Calculated properties

[rev-vdW-DF2] Si2H6 adsorbed on Ru(0001) precovered with 5.9 O per nm², 1.02 nm² cell (remark: this method missed its lab check on clean surfaces; an adsorbate has partly split; it may split as it lands): Ead (negative = bound) = -3.97 eV
[rev-vdW-DF2] MoOBr4(ads) on β-Mo2N(001) (Mo/N-term.) (remark: this method missed its lab check): Ead (negative = bound) = -6.46 eV, formation energy taking Mo(s), HBr(g), H2O(g) and H2(g) as the reference states = -7.50 eV
[ωB97M-V//r²SCAN+rVV10] adsorption system of SiH4 on hydroxylated ZrO2(001) (monoclinic phase), 7.5 bridging OH nm^-2, associative (non-dissociative) adsorption at 0.93 nm⁻² (remark: not checked against measurements): energy of adsorption, negative when adsorption is favorable = -0.36 eV
[rev-vdW-DF2//r²SCAN+rVV10] TaF5 adsorbed on bare α-Al2O3(0001), coverage 0.73 per nm², intact (remark: not checked against measurements; counts from the monomer, though the vapour can be largely dimers): energy of adsorption, negative when adsorption is favorable = -4.03 eV
[RPBE//rev-vdW-DF2] RhCl(PF3)2 adsorbed on Si-precovered Rh(111) with 10.2 Si atoms per nm², 1.57 nm² surface supercell (remark: the same calculation in rev-vdW-DF2 missed its lab check on clean surfaces; an adsorbed state may be short-lived; it may split as it lands): Ead (negative = bound) = -2.55 eV
[RPBE//rev-vdW-DF2] surface-bound CH4 on silicon-terminated CoSi2(111) (remark: the same calculation in rev-vdW-DF2 missed its lab check): Ead (negative = bound) = 0.05 eV
[RPBE-D3//r²SCAN+rVV10] ZrCp(NMe2)3 adsorbed on chlorinated monoclinic HfO2(-111), with 2.3 terminal Cl and 6.9 bridging Cl per nm², associative (non-dissociative) adsorption at 0.76 nm⁻² (remark: not checked against measurements): energy of adsorption, negative when adsorption is favorable = -0.73 eV
[ωB97M-V//r²SCAN+rVV10] SiMe3Cl adsorbed on amorphous SiO2 with 4.1 F per nm², coverage 0.69 per nm², intact (remark: not checked against measurements; one small patch, and a learned potential made the glass; the surface is metastable, as it has a lower form): energy of adsorption, negative when adsorption is favorable = -0.58 eV
[rev-vdW-DF2] HfF4 on the bare cobalt (0001) surface, associative (non-dissociative) adsorption at 1.19 nm⁻² (remark: the same calculation in r2SCAN+rVV10 missed its lab check): energy of adsorption, negative when adsorption is favorable = -0.59 eV
[rev-vdW-DF2] TiCl4 adsorption complex on fully NH-terminated TiN(111), the NH sitting in the following N layer positions, associative (non-dissociative) adsorption at 1.08 nm⁻² (remark: not checked against measurements; an idealized termination): energy of adsorption, negative when adsorption is favorable = -0.91 eV
[rev-vdW-DF2//r²SCAN+rVV10] adsorbed SiH4 on Si(111):CH3 with every surface Si site bearing one CH3, associative (non-dissociative) adsorption at 0.87 nm⁻² (remark: not checked against measurements): energy of adsorption, negative when adsorption is favorable = -0.14 eV
[RPBE-D3//r²SCAN+rVV10] ZnMe2 adsorbed on bare amorphous InGaZnO4, associative (non-dissociative) adsorption at 0.86 nm⁻² (remark: not checked against measurements; one small patch, and a learned potential made the glass; at best metastable, as a reacted form is lower in r2SCAN+rVV10): energy of adsorption, negative when adsorption is favorable = -0.99 eV
[r²SCAN+rVV10] aniline adsorbed on β-Si3N4(0001) with 6.0 F and 6.0 NH per nm², associative (non-dissociative) adsorption at 0.67 nm⁻² (remark: not checked against measurements): energy of adsorption, negative when adsorption is favorable = -0.66 eV
[RPBE-D3//r²SCAN+rVV10] SiBr4 on the bare p(2×2)-reconstructed Ge(100) surface with buckled dimers, associative (non-dissociative) adsorption at 0.78 nm⁻² (remark: the same calculation in r2SCAN+rVV10 missed its lab check; at best metastable, as a reacted form is lower in r2SCAN+rVV10): energy of adsorption, negative when adsorption is favorable = -0.51 eV
[r²SCAN+rVV10//rev-vdW-DF2] HF adsorbed on the Al/Co termination of CoAl(110) (remark: the same calculation in rev-vdW-DF2 missed its lab check; the slab's lower magnetic state isn't used): Ead (negative = bound) = -0.25 eV
[rev-vdW-DF2//r²SCAN+rVV10] adsorbed TiBr4 on the Si0.5Ge0.5(100)-2×1 surface with singly H-terminated dimers (one H per dimer atom), associative (non-dissociative) adsorption at 0.82 nm⁻² (remark: not checked against measurements; one random arrangement of the alloy): energy of adsorption, negative when adsorption is favorable = -0.38 eV